DFT results

bare (0001) face of ruthenium, reaction [C4H6O2]H* + RuO4 → [C4H6O2]ORuO2(OH)* at a full inhibitor layer of butanoic acid (bound by nPrCOOH → C4H7O2* + ½ H2; 6.3 per nm²), less one molecule per cell,, lateral cell area: 1.57 nm²; rev-vdW-DF2//r2SCAN+rVV10 (remark: not checked against measurements; an unconfirmed saddle; the adsorbed precursor is ionized, so this holds only at about one per cell); Ea from the adsorbed state 1.48 eV